compound, symmetry, case, theory, remark, E_form [eV per atom], expt.
hexagonal Hf5Zr, #187, -, vdW-DF-cx, doubtful: it includes the strain energy of another functional's geometry, 0.0, -
monoclinic Co2GeSi, #4, -, SevenNet-0 (machine-learned potential), -, -0.4, -
Sr3CaZn2W2O12, P1, -, DFT-LDA, -, -2.8, -
L12-ordered Au3Cu, -, -, PET-MAD-S 1.6 (machine-learned potential), -, 0.0, "Au3Cu (phase not stated): formation enthalpy -16.1 kJ/mol, or -0.0417 eV/atom (298 K)"
hexagonal InGaO3, P63/mmc, -, DFT-LDA, -, -2.1, -
BiSb3Se3Te3, Pm, -, DFT-LDA, doubtful: it includes the strain energy of another functional's geometry, -0.2, -
orthorhombic HfTa3Se7O, #25, -, MACE-MPA-0 (machine-learned potential), -, -0.9, -
Sb4Se3Te3, Pm, "sheet, 1 layer", PBE+D3(BJ), -, -0.1, -
Li4Mg2AuGa, R3m, -, WC, doubtful: it includes the strain energy of another functional's geometry, -0.3, -
MoO3-II, P21/m, "sheet, 1 layer", WC, doubtful: it includes the strain energy of another functional's geometry, -1.9, -
trigonal La10Sn6ICl, #162, -, DFT (PBEsol), -, -1.0, -
trigonal RhAsI, #156, -, PBE+D3(BJ), -, -0.3, -
In3GaS4, P3m1, -, PET-OMat-S+D3(BJ) (machine-learned potential), -, -0.6, -
monoclinic In3Ga3S2Se4, #8, -, PBE+D3(BJ), -, -0.5, -
ZrTi2GeO8, Pm, -, DFT (r2SCAN), -, -3.0, -
tetragonal In3Ag, #139, -, DFT (PBE), -, 0.0, -
trigonal HfZrCN, #156, -, optB88-vdW, doubtful: it includes the strain energy of another functional's geometry, -1.4, -
monoclinic PtPdGeSi, #11, -, DFT (PBEsol), -, -0.6, -
trigonal Li3LaPSb, #156, -, DFT (PBE), -, -0.9, -
tetragonal Zr2SnSiO8, #119, -, DFT (r2SCAN), doubtful: it includes the strain energy of another functional's geometry, -3.0, -
orthorhombic BaSrCoNiO5, #47, -, WC, -, -2.0, -
4H-SnS2, -, "two-dimensional structure, 1-layer", PBE+D3(BJ), -, -0.5, -
orthorhombic NbCr2Ga, #40, -, RPBE, doubtful: it includes the strain energy of another functional's geometry, 0.0, -
Hf4ZrTiN4, Pm, -, DFT (PBE), -, -1.6, -
CsK3Ta2Cl12, P-4m2, -, DFT (PBE), -, -1.6, -
monoclinic Hf2GeSi3N8, #8, -, DFT (PBEsol), -, -1.0, -
tetragonal KLiSnN2, #115, -, PET-OMat-S (machine-learned potential), -, -0.1, -
hexagonal La2Zn6Pb3Si, #187, -, DFT (r2SCAN), -, -0.1, -
orthorhombic Ni2GeSi, #26, -, DFT-LDA, doubtful: it includes the strain energy of another functional's geometry, -0.4, -
orthorhombic NiZnSn8, #21, -, DFT (PBE), -, 0.0, -
orthorhombic MgBi2O6, #31, -, MACE-MPA-0 (machine-learned potential), -, -1.3, -
alpha-Si3N4, -, -, DFT (PBEsol), doubtful: it includes the strain energy of another functional's geometry, -1.3, formation enthalpy -1.227 eV/atom (α)